Computed values

1. amorphous La0.6Al0.4O1.5 on GaN: r2SCAN (remark: a learned potential made the glass) mass density of the insulator 5.110 g cm⁻³, ε∞ of the gate dielectric 3.589
2. GaN covered by amorphous B0.6Si0.4O1.7: r2SCAN (remark: a learned potential made the glass) mass density of the insulator 1.827 g cm⁻³, ε∞ of the gate dielectric 2.000
3. Si covered by amorphous Ta0.8Hf0.2O2.4: r2SCAN (remark: a learned potential made the glass; this method failed its lab check) mass density of the insulator 7.209 g cm⁻³, ε∞ of the gate dielectric 3.856
4. InAs covered by amorphous Nd0.7Dy0.3O1.5: r2SCAN (remark: a learned potential made the glass; this method failed its lab check) mass density of the insulator 6.973 g cm⁻³, ε∞ of the gate dielectric 4.025
5. SiGe3 covered by amorphous Ga0.6Hf0.4O1.03N0.44: r2SCAN (remark: a learned potential made the glass; this method failed its lab check) mass density of the insulator 7.105 g cm⁻³, ε∞ of the gate dielectric 4.468
6. Si covered by amorphous TmO1.09N0.27: r2SCAN (remark: a learned potential made the glass; this method failed its lab check) mass density of the insulator 9.029 g cm⁻³, ε∞ of the gate dielectric 4.261
7. 4H-SiC covered by amorphous Er0.6La0.4O1.5: r2SCAN (remark: a learned potential made the glass) mass density of the insulator 7.516 g cm⁻³, ε∞ of the gate dielectric 3.934
8. SiGe covered by amorphous Hf0.9Si0.1O1.45N0.36: r2SCAN (remark: a learned potential made the glass; this method failed its lab check) mass density of the insulator 8.621 g cm⁻³, ε∞ of the gate dielectric 4.450
9. 4H-SiC covered by amorphous Zn0.6Zr0.4O1.4: r2SCAN (remark: a learned potential made the glass) mass density of the insulator 5.322 g cm⁻³, ε∞ of the gate dielectric 4.127
10. amorphous Hf0.7Nb0.3O1.56N0.39 on SiGe3: r2SCAN (remark: a learned potential made the glass; this method failed its lab check) mass density of the insulator 7.808 g cm⁻³, ε∞ of the gate dielectric 4.992
11. GaP covered by amorphous Hf2Sc2O7: r2SCAN (remark: a learned potential made the glass; this method failed its lab check) mass density of the insulator 6.481 g cm⁻³, ε∞ of the gate dielectric 4.061
12. Si covered by amorphous Mg0.7Hf0.3O1.3: r2SCAN (remark: a learned potential made the glass; this method failed its lab check) mass density of the insulator 5.459 g cm⁻³, ε∞ of the gate dielectric 3.300
13. GaN covered by amorphous ZrxHf1−xO2 (x = 0.6): r2SCAN (remark: a learned potential made the glass) mass density of the insulator 6.857 g cm⁻³, ε∞ of the gate dielectric 4.459
14. monolayer WSe2 covered by amorphous Si0.8Sc0.2O1.63N0.18: r2SCAN (remark: a learned potential made the glass; this method failed its lab check) mass density of the insulator 2.498 g cm⁻³, ε∞ of the gate dielectric 2.560
15. Ge covered by amorphous SiO0.8N0.8: r2SCAN (remark: a learned potential made the glass; this method failed its lab check) mass density of the insulator 2.489 g cm⁻³, ε∞ of the gate dielectric 2.884
16. monolayer WSe2 covered by amorphous Hf0.8Al0.2O1.9: r2SCAN (remark: a learned potential made the glass; this method failed its lab check) mass density of the insulator 7.823 g cm⁻³, ε∞ of the gate dielectric 3.777
17. GaN covered by amorphous La0.6Mg0.4O0.79N0.34: r2SCAN (remark: a learned potential made the glass) mass density of the insulator 5.034 g cm⁻³, ε∞ of the gate dielectric 4.520
18. 4H-SiC covered by amorphous La0.8Sc0.2O1.5: r2SCAN (remark: a learned potential made the glass) mass density of the insulator 5.677 g cm⁻³, ε∞ of the gate dielectric 4.173
19. amorphous Hf0.9Er0.1O1.95 on GaN: r2SCAN (remark: a learned potential made the glass) mass density of the insulator 9.007 g cm⁻³, ε∞ of the gate dielectric 4.079
20. Si covered by amorphous Zr0.6La0.4O1.8: r2SCAN (remark: a learned potential made the glass; this method failed its lab check) mass density of the insulator 5.689 g cm⁻³, ε∞ of the gate dielectric 4.387
21. GaN covered by amorphous Zr0.9La0.1O1.19N0.51: r2SCAN (remark: a learned potential made the glass) mass density of the insulator 5.491 g cm⁻³, ε∞ of the gate dielectric 5.517
22. GaN covered by amorphous SmYO3: r2SCAN (remark: a learned potential made the glass) mass density of the insulator 5.979 g cm⁻³, ε∞ of the gate dielectric 3.863
23. SiGe covered by amorphous Ta2O5: r2SCAN (remark: a learned potential made the glass; this method failed its lab check) mass density of the insulator 6.855 g cm⁻³, ε∞ of the gate dielectric 3.909
24. Ge covered by amorphous Hf0.8Al0.2O1.9: r2SCAN (remark: a learned potential made the glass; this method failed its lab check) mass density of the insulator 7.823 g cm⁻³, ε∞ of the gate dielectric 3.777